We ran B3LYP-D4/C-PCM on the transition state in the aqueous oxidation of the Si-Si bond of SiH-Si under the dimer of a nine-atom cage cut from Si(100) and capped with H (a cluster model of silicon) by peracetic acid (3 further explicit waters, etchant at 1 mol/L, one-step oxidation; at this point: 2 Si-O bonds form, Si-Si breaks, O-O breaks and 4 H transfers) and found that its length of the Si–Si bond to the leaving group is 2.436 Å, its modulus of the imaginary frequency ω_i is 484 cm^-1, its length of the partially formed Si-O bond is 1.836 Å and its attack angle relative to the bond to the leaving group is 75 deg.
We ran B3LYP-D4/C-PCM on the third transition state in the aqueous cleavage of the Si-Si bond of Si(SiH3)(OH)2-SiH3 (a cluster model of silicon) by NH2O⁻ (3 further explicit waters, etchant at 1 mol/L, associative path; at this point: H transfer) and found that its length of the Si–Si bond to the leaving group is 4.124 Å and its modulus of the imaginary frequency ω_i is 1016 cm^-1.